HSE06 gives Ca4Se3S [P2/c] a theoretical VBM–CBM gap of 3.02 eV.

HSE06 gives Sn$_{2}$Se$_{3}$ [#9] a theoretical VBM–CBM gap of 1.26 eV.

HSE06 predicts that La3YGe2C [Immm] has a theoretical VBM–CBM gap of 0.00 eV.

r2SCAN+U+rVV10 predicts that KInVCl$_{6}$ [#163] has a theoretical VBM–CBM gap of 2.21 eV.

HSE06 predicts that Ba6S5 [C2/m] has a theoretical VBM–CBM gap of 0.00 eV.

HSE06 predicts that Ag$_{6}$W$_{3}$O$_{8}$(TeO$_{3}$)$_{4}$ [#15] has a theoretical VBM–CBM gap of 3.89 eV.

HSE06 predicts that Cr$_{2}$SiO$_{6}$ [#58] has a theoretical VBM–CBM gap of 0.74 eV.

HSE06 gives CsRbY2Se4 [P-6m2] a theoretical VBM–CBM gap of 2.75 eV.

HSE06 gives GaSiSe$_{3}$ [#12] a theoretical VBM–CBM gap of 2.08 eV.

HSE06 predicts that KSiF$_{5}$ [#44] has a theoretical VBM–CBM gap of 9.05 eV.

HSE06 gives Ca$_{2}$Mg$_{3}$Si$_{4}$ [#12] a theoretical VBM–CBM gap of 0.00 eV.

HSE06 predicts that LiUSn$_{2}$S$_{5}$ [#36] has a theoretical VBM–CBM gap of 0.83 eV.

r2SCAN gives Sr$_{2}$CaMoN$_{4}$ [#31] a theoretical VBM–CBM gap of 2.44 eV.

HSE06 gives Ba(ClO$_{4}$)$_{2}$·3H$_{2}$O [#176] a theoretical VBM–CBM gap of 7.71 eV.

r2SCAN gives BaSrTi2OSe2F2 [I4mm] a theoretical VBM–CBM gap of 0.00 eV.

r2SCAN gives KCeCu$_{2}$P$_{2}$ [#164] a theoretical VBM–CBM gap of 0.00 eV.

HSE06 predicts that AuSbOSe [#4] has a theoretical VBM–CBM gap of 2.33 eV.

r2SCAN+rVV10 gives AgOsCl$_{2}$F$_{6}$ [#65] a theoretical VBM–CBM gap of 1.69 eV.

r2SCAN predicts that TiMo$_{3}$Mn$_{2}$B$_{4}$ [#38] has a theoretical VBM–CBM gap of 0.00 eV.

HSE06 gives MgRh$_{2}$IrO$_{6}$ [#146] a theoretical VBM–CBM gap of 1.78 eV.

HSE06 predicts that Y2TiMoO8 [I-4] has a theoretical VBM–CBM gap of 3.82 eV.

HSE06 predicts that Cs$_{2}$HfI$_{2}$Br$_{4}$ [#139] has a theoretical VBM–CBM gap of 3.61 eV.

r2SCAN gives VAsTe [#71] a theoretical VBM–CBM gap of 0.00 eV.

r2SCAN+U gives CaLa$_{2}$CoO$_{6}$ [#14] a theoretical VBM–CBM gap of 1.97 eV.

HSE06 gives LaNb7O19 [P321] a theoretical VBM–CBM gap of 3.60 eV.

HSE06 predicts that AgTaF$_{6}$ [#148] has a theoretical VBM–CBM gap of 5.42 eV.

HSE06 predicts that Rb$_{2}$TcF$_{6}$ [#164] has a theoretical VBM–CBM gap of 4.46 eV.

HSE06 gives Ca$_{2}$ZrS$_{4}$ [#55] a theoretical VBM–CBM gap of 2.16 eV.

HSE06 predicts that Tl2MgTe2 [Ibam] has a theoretical VBM–CBM gap of 1.74 eV.

r2SCAN+rVV10 predicts that C$_{6}$H$_{16}$FeN$_{2}$O$_{6}$P$_{2}$ [#2] has a theoretical VBM–CBM gap of 2.43 eV.

HSE06 gives BaHAsO4·H2O [Pbca] a theoretical VBM–CBM gap of 6.16 eV.

HSE06 gives Ag$_{5}$Au$_{3}$S$_{4}$ [#1] a theoretical VBM–CBM gap of 1.38 eV.